Hf2SSe2Te (#6), two-dimensional structure, 1 layer / PBE+rVV10L (remark: doubtful) / work function Φ 4.85 eV